Calculated properties

## Si dangling bond (backed by two Si and one O) with added S near the interface of SiO2 on Si0.75Ge0.25(001) strained to Si, in the Si0.75Ge0.25, 0.8 Å away from interface 2
HISS results
remark: one site in one model; a metastable level in HSE06; a lower structure may be missing; the passivant also bonds to other atoms; the same calculation in HSE06 missed its lab check
Fermi level position above the Si0.75Ge0.25 VBM where the stable charge state changes between +1 and 0: 0.61 eV
Fermi level position above the Si0.75Ge0.25 VBM where the stable charge state changes between 0 and -1: 0.57 eV

## N on Si's site near the interface of pseudomorphic Si0.75Ge0.25 on Si(001), located in Si, interface 1 at a distance of 0.3 Å
r2SCAN results
remark: one site in one model; the same calculation in HSE06 missed its lab check
Fermi level position above the Si0.75Ge0.25 VBM where the stable charge state changes between 0 and -1: 0.40 eV

## O vacancy with added N near the interface of HfO2/SiO2 on Si0.75Ge0.25(001) strained to Si, 0.1 Å inside the amorphous SiO2 layer, measured from interface 1 with the upper (001) face of Si0.75Ge0.25
r2SCAN results
remark: one site in one model; one charge is only metastable; the same calculation in HSE06 missed its lab check
Fermi level position above the Si0.75Ge0.25 VBM where the stable charge state changes between +1 and 0: -0.88 eV